First-principles data

* reduced-density amorphous InGaZnO4 (ρ = 5.24 g cm⁻³), Zn atom (bonded to 3 O; to 4 O without the defect; 2.70 Å from the defect) at an O vacancy holding one H (charge +1; as H on metal; the missing O was bonded to 2 Ga and 1 Zn; nearest metals Ga at 1.8 Å, Ga at 2.1 Å, Zn at 2.7 Å, In at 3.6 Å and In at 3.9 Å): r2SCAN meta-GGA (remark: such values missed their lab check; a learned potential made the glass) electric quadrupole interaction constant C_Q(⁶⁷Zn) 53.5 MHz, EFG asymmetry parameter η 0.25